First-principles data

crystal	functional	remark	result
Fm-3m NaBr(100) covered by Fm-3m Au(100)	r²SCAN+rVV10	-	smallest cross-interface atomic separation 3.24 Å; interface dipole 0.961 eV
Pnma CaSnO3(010) covered by Fm-3m Al(100)	r²SCAN+rVV10	this method failed a lab check: work of separation	ideal work of separation 2.33 J m-2
P-3m1 CaO2H2(0001) on P63/mmc MoS2(0001)	r²SCAN+rVV10 with HSE06 band edges	-	valence band offset E_v(CaO2H2) − E_v(MoS2) -0.333 eV; conduction band offset E_c(CaO2H2) − E_c(MoS2) 4.36 eV
two-layer Nb4Co2PdSe12	r²SCAN+rVV10	-	k_n 66.8 GPa/nm; tangential interface stiffness (K_t) 17.5 GPa/nm; vertical distance between the layers' facing surface atoms 1.33 Å